Simulation summary

At the PBEsol level, wz-GaN:Ca,Zr with 16.7% Ca and 16.7% Zr as percentages of all cation sites ((0001)-oriented film at +2% biaxial strain, single Ga32Ca8Zr8N48 special quasirandom structure) (remark: not checked against measurements) shows a unit-cell parameter a of 3.423 angstrom and a lattice constant c of 5.178 angstrom.

At the r2SCAN level, Br_i diffusion in tetragonal Al3Ru2 (space group I4/mmm) (top of the in-plane migration barrier, (001) plane, Br in a 5Al+1Ru environment, host Ru off-lattice) shows a minimum Br-Al distance of 2.23 angstrom, a minimum Br-Ru distance of 2.24 angstrom, a Br offset from the closest perfect-lattice Ru position (a vacancy) of 1.23 angstrom and a jump length λ of the bromine atom of 1.15 angstrom.

At the harmonic transition-state theory on rev-vdW-DF2 level, the reaction HI* → H* + I* on Rh(111) precovered with 2.5 Me-amd per nm² (1.57 nm² cell, Me-amd: N,N'-dimethylacetamidinate) (remark: this method missed its lab check on clean surfaces' barriers; the saddle is mainly another motion than the bond's breaking) shows a base-10 logarithm of the forward reaction rate constant in s⁻¹ at 200 °C of 12.4, a base-10 logarithm of the forward reaction rate constant in s⁻¹ at 300 °C of 12.4, a base-10 logarithm of the forward reaction rate constant in s⁻¹ at 400 °C of 12.5 and a lg(k_rev/s⁻¹) at 300 °C, site-normalised, unit coverages of -4.6.

According to binary-encounter-Bethe (BEB) theory on G0W0 levels//ωB97X-D3(BJ), gaseous iPr-amd (name: the neutral radical of the N,N'-diisopropylacetamidinato ligand) (remark: not checked against measurements) has a total cross section for ionization by electron impact at 70 eV of 26.9 Å², a total cross section for ionization by electron impact at 100 eV of 26.2 Å², a total cross section for ionization by electron impact at 200 eV of 20.8 Å², a total cross section for ionization by electron impact at 500 eV of 12.2 Å² and a total cross section for ionization by electron impact at 1000 eV of 7.36 Å².

According to HSE06, an Al–Y defect pair (AlZr–YZr) in monoclinic ZrO2 (charge -1, spin 1/2, about C1 symmetry, nucleus: Zr with 7 O at 2.03 to 2.35 Å, 2.17 Å from the atom with the most spin) (remark: this charge is never the stable one) has a CQ(⁹¹Zr) of -36.9 MHz, an EFG asymmetry parameter η of 0.65, a Voronoi spin population of the atom of -0.020 electrons, a s-orbital spin population in the atom's PAW sphere of -0.003 electrons, a p-orbital spin population in the atom's PAW sphere of -0.001 electrons and an atomic d spin population ρd (PAW sphere) of -0.015 electrons.

According to RPBE on r2SCAN geometries, Fe on Ti's site in TiB2 (space group P6/mmm) (remark: not checked against measurements; may not be converged with the cell's size) has a dissolution energy of Fe with elemental bulk Fe and Ti as reference states of 3.50 eV.

At the r2SCAN with HSE06 band edges level, Rh on Ga's site in luzonite Ga3AlAs4 (space group P-43m) (an ordered alloy) shows an E_ZPL (hole capture, initial charge -1) of 0.85 eV.

According to PBE0-D3(BJ) on r2SCAN+rVV10 geometries, the reaction La-O + NH3 → La-NH2 + H-O of one molecule with one La-O bond in amorphous La2Si2O7 network (single site chosen for a low-energy TS and product: bond length 2.16 Å, La under attack bound to 6 O, departing O bound to 3 La with angles of 127° and 138° to that bond) (remark: a learned potential made the glass; the attacked bond doesn't fully break) has a calculated HOMO–LUMO gap of the transition-state cell at Γ of 5.85 eV and a calculated cell bandgap at the Γ point after the reaction of 5.96 eV.